Calculated properties

- Pb2CaO5 (space group P-1, No. 2): MGGAC onset of strong absorption (10 per μm) 2.446 eV, reflectance at 589 nm 17.87 %, refractive index at 589 nm 2.416, extinction coefficient at 589 nm 0.311, refractive index at 193 nm 1.704, extinction coefficient at 193 nm 0.649
- Fr2TeCl6 (space group Fm-3m, No. 225), +1.6% biaxial strain in the (110) plane: r2SCAN onset of strong absorption (10 per μm) 3.205 eV, reflectance at 589 nm 12.67 %, refractive index at 589 nm 2.105, extinction coefficient at 589 nm 0.000, refractive index at 193 nm 0.265, extinction coefficient at 193 nm 0.166
- LaSeH (space group P-6m2, No. 187), on the lattice of LuSeH: HSE06 onset of strong absorption (10 per μm) 3.956 eV, reflectance at 589 nm 23.84 %, refractive index at 589 nm 2.909, extinction coefficient at 589 nm 0.000, refractive index at 193 nm 3.114, extinction coefficient at 193 nm 2.123
- Hg3BeS2Se2 (space group Cmm2): PBEsol onset of strong absorption (10 per μm) 1.817 eV, reflectance at 589 nm 36.21 %, refractive index at 589 nm 3.724, refractive index at 193 nm 2.187, extinction coefficient at 193 nm 1.669
- ordered Mg0.8Hg0.2S (space group R-3m, No. 166): PBEsol onset of strong absorption (10 per μm) 2.743 eV, reflectance at 589 nm 26.20 %, refractive index at 589 nm 3.096, extinction coefficient at 589 nm 0.054, refractive index at 193 nm 2.271, extinction coefficient at 193 nm 1.964
- Lu2O3 (lutetia) (space group Cmcm, No. 63), -1% biaxial strain in the (010) plane: HSE06 onset of strong absorption (10 per μm) 5.343 eV, reflectance at 589 nm 11.71 %, refractive index at 589 nm 2.040, extinction coefficient at 589 nm 0.000, refractive index at 193 nm 2.429, extinction coefficient at 193 nm 0.258; vs experimental value: unstrained Lu2O3 (Ia-3): refractive index = 1.91 (ceramic)
- OsLaRa2O6 (space group Fm-3m, No. 225), +3% biaxial strain in the (001) plane: MS1 onset of strong absorption (10 per μm) 2.959 eV, reflectance at 589 nm 18.19 %, refractive index at 589 nm 2.487, extinction coefficient at 589 nm 0.006, refractive index at 193 nm 2.659, extinction coefficient at 193 nm 1.317
- SiC (silicon carbide) (space group P3m1, No. 156), +2.25% shear strain between [11-20] and [0001]: HSE06 onset of strong absorption (10 per μm) 5.712 eV, reflectance at 589 nm 18.43 %, refractive index at 589 nm 2.505, extinction coefficient at 589 nm 0.000, refractive index at 193 nm 3.617, extinction coefficient at 193 nm 0.529; vs experimental value: unstrained SiC (trigonal): refractive index = 2.654 (293 K)